r²SCAN run on InP (F-43m), in compression along [111], other stresses relaxed finished: minimum In–P distance at maximum stress among atoms that are neighbors in the unstrained crystal = 2.48 angstrom, longest In-P distance at maximum stress among pairs that are neighbours in the undeformed lattice = 2.58 angstrom